{"compound": "AlH3(N(CH3)3) adsorbed on Mo(110) precovered with 2.9 (CH3)3CN per nm²", "system": "A = 1.75 nm²", "method": "rev-vdW-DF2", "remark": "it may split as it lands", "minimum adsorbate–surface Al–Mo distance [angstrom]": 2.58, "minimum adsorbate–surface H–Mo distance [angstrom]": 1.84, "length of the Al–N bond in the adsorbed state [angstrom]": 2.09, "length of the longest C-N bond within the adsorbed species [angstrom]": 1.49, "length of the longest Al-H bond within the adsorbed species [angstrom]": 1.80}
{"compound": "3C-SiC", "space_group": "#216", "system": "Si self-interstitial, 3C polytype, charge +3, spin 1/2, about C3v symmetry, nucleus: C with 4 Si at 1.87 to 1.91 Å, 4.73 Å from the atom with the most spin, mean of 3 alike", "method": "DD-PBE0 on HSE06 geometries", "remark": "the cell is far too small for this state", "¹³C Fermi contact term a [MHz]": 22.4, "dipolar part of the ¹³C hyperfine interaction, (A∥ − A_iso)/2 [MHz]": 0.04, "integrated spin magnetization in the atom's Voronoi volume [electrons]": 0.004}
{"compound": "zinc-blende ZnSe", "space_group": "#216", "system": "substitutional As impurity at the Se site, spin magnetic moments of 1 and 0 μB in charge states 0 and -1, respectively", "method": "r²SCAN", "remark": "such values missed their lab check", "effective mode energy in charge state 0, one-dimensional 0/-1 configuration coordinate [meV]": 13, "E_rel (q = -1, from the q = 0 geometry) [eV]": 0.23, "SHR in charge state -1, from the geometry of charge state 0": 12, "effective mode energy in charge state -1, one-dimensional 0/-1 configuration coordinate [meV]": 17, "PL band width W(0 K) for electron capture by the 0 state [eV]": 0.17}
{"compound": "interstitial O near the interface of amorphous HfO2 on monolayer WS2", "system": "3.7 Å into the amorphous HfO2 from interface 2, bonded to 2 Hf at charge 0, bonded to 4 Hf at charge -2", "method": "TASK", "remark": "one site in one model; includes a wider rearrangement of the stack; the defect moves or rebonds away from this site; its depth differs with its charge; the same calculation in HSE06 missed its lab check", "effective correlation energy U_eff at charge state -1 [eV]": -1.31}